Q: What does MACE-MPA-0 (machine-learned potential) give for monoclinic LiPbOI in C2/m?
A: The formation enthalpy is -1.34 eV/atom.

Q: What does HSE give for a thin (110)-oriented layer of YPbPS (thickness: approx. 12 Å, indexing: ordered cell, substitution: Bi for outermost Y)?
A: The ionization potential (IP) is 3.77 eV.

Task: estimate the r²SCAN result for trigonal ordered Cd₀.₅Zn₀.₅Te in P3m1.
Answer: calculated band gap Eg 1.22 eV

Q: What does LDA give for a neutral arsenic-site vacancy in rhombohedral B₂AsSb in R3m (28-atom supercell, referenced to the pure elements) (remark: doubtful: it includes the strain energy of another functional's geometry)?
A: The energy of formation is 5.81 eV.

Task: estimate the LDA result for rhombohedral Hf₂N₂ClBr in R3m.
Answer: formation enthalpy -2.35 eV/atom

Task: estimate the LDA result for a cubic C(111) slab in Fd-3m (10.3 Å slab, dangling bonds saturated with H).
Answer: ionization potential (IP) 3.82 eV

Task: estimate the r²SCAN result for an orthorhombic PtSi(010) slab (9.0 Å thick).
Answer: density of states within about 0.4 eV of the Fermi energy 0.335 states/eV per atom

Task: estimate the GGA-PBEsol result for a neutral Sn-on-S antisite (site 3 of 3) in a sheet of TaSn2S5Se (36-atom cell).
Answer: density of states within about 0.4 eV of the Fermi energy 0.239 states/eV per atom

Q: What does PW91 give for the (010) surface of NiCu5 in C2/m (15.1 Å film) (remark: doubtful: it includes the strain energy of another functional's geometry)?
A: The surface energy σ is 1.58 J/m2.

Task: estimate the WC result for a neutral O vacancy (6-fold site) in SrCu2O3 in Cmmm (36-atom cell, from the pure elements) (remark: doubtful: it includes the strain energy of another functional's geometry).
Answer: energy of formation 3.20 eV

Task: estimate the r²SCAN result for an oxygen substitutional on nitrogen (site 4 of 5) in rhombohedral yttrium scandium indium nitride YSc₃InN₅ in R3m (on 1 of 15 sublattice sites).
Answer: ΔE_sub -2.89 eV

Task: estimate the LDA result for orthorhombic barium strontium titanium oxide Ba₂SrTi₃O₉ in Cmmm (remark: doubtful: it includes the strain energy of another functional's geometry).
Answer: formation enthalpy -3.49 eV/atom

Q: What does RPBE give for a tetragonal hafnium oxide HfO₂(100) slab in P4₂/nmc (5.3 Å thick)?
A: The CBM depth below vacuum is 1.88 eV.
Measurements on HfO2 (phase not stated) find an electron affinity of 2.5 eV.

Task: estimate the PBE+D3(BJ) result for triclinic As₂S₃ in P-1.
Answer: CBM effective mass 0.62 m0

Q: What does r²SCAN give for a neutral Cl vacancy in Cs2CoNiCl6 in P-3m1 (30-atom cell)?
A: The net spin magnetization integrated over the cell is 14 μB and the largest atomic spin magnetic moment is 2.597 μB.

Q: What does GGA-PBE give for a boron substitutional on silicon in monoclinic Si₂GeO₆ in C2 (on 1 of 8 sublattice sites)?
A: The net spin magnetization integrated over the cell is 1 μB and the largest atomic spin magnetic moment is 0.181 μB.

Q: What does r²SCAN give for a neutral niobium-site vacancy in hexagonal scandium niobium indium carbide ScNbInC in P6₃mc (32-atom supercell, referenced to the pure elements)?
A: The energy of formation is 5.01 eV.

Task: estimate the r²SCAN result for the (110) surface of inverse Heusler Mn2CoSi in F-43m (7.9 Å film).
Answer: density of states within about 0.2 eV of the Fermi energy 0.660 states/eV per atom, spin polarization P close to the Fermi level -35.35 % and largest atomic spin magnetic moment 3.591 μB

Task: estimate the LDA result for Cl substituting for Te in a sheet of HfTeS2 (25% Cl).
Answer: density of states within about 0.4 eV of the Fermi energy 0.171 states/eV per atom

Task: estimate the GGA-PBE result for the (010) surface of CdZn2SSe2 in Cm (6.1 Å film).
Answer: CBM depth below vacuum 3.94 eV

Q: What does HSE give for a freestanding sheet of hafnium tin sulfide HfSnS₄?
A: The calculated band gap Eg is 1.13 eV.

Task: estimate the GGA-PBEsol result for a NaCl-type LuSe(110) slab (7.8 Å thick).
Answer: surface energy σ 0.95 J/m2

Q: What does GGA-PBE give for trigonal InGaNAs in P3m1?
A: The a-axis lattice constant is 3.704 Å, the unit-cell parameter c is 6.637 Å, the ρ is 5.760 g/cm3, the avg. NN distance rNN is 2.279 Å and the smallest interatomic separation is 2.188 Å.

Task: estimate the GGA-PBEsol result for rhombohedral Cs₄PBr in R-3m (remark: doubtful: it includes the strain energy of another functional's geometry).
Answer: formation enthalpy -0.75 eV/atom

Task: estimate the GFN1-xTB (tight binding) result for trigonal WMoSe₃S in P3m1.
Answer: bulk modulus K 53 GPa

Q: What does GGA-PBEsol give for a Fe₂AlB₂ MAB phase(100) slab (4.3 Å thick)?
A: The surface energy σ is 3.32 J/m2.

Q: What does MACE-MPA-0 (machine-learned potential) give for monoclinic Hf₃GeSi₂N₈ in Pm?
A: The formation enthalpy is -1.08 eV/atom.

Task: estimate the GGA-PBE result for a (001)-oriented surface of monoclinic CoAl₅ intermetallic in P2/m (6.5 Å thick) (remark: doubtful: it includes the strain energy of another functional's geometry).
Answer: surface energy σ 0.92 J/m2

Q: What does LDA give for a neutral In vacancy (10-fold site) in InTe in I4/mcm (32-atom cell, In-rich) (remark: doubtful: it includes the strain energy of another functional's geometry)?
A: The energy of formation is 0.34 eV.

Task: estimate the GGA-PBE result for monoclinic VW₄Ge₃Si₇ in Cm.
Answer: density of states within about 0.4 eV of the Fermi energy 0.242 states/eV per atom

Task: estimate the PBE+D3(BJ) result for a neutral selenium-site vacancy (next to 3 Mo) in trigonal TaMoS₂Se₂ in P3m1 (24-atom supercell, referenced to the pure elements).
Answer: energy of formation 3.28 eV

Q: What does PET-OMat-S (machine-learned potential) give for a neutral Cd vacancy in CdO in Fm-3m (32-atom cell, Cd-rich)?
A: The energy of formation is 3.50 eV.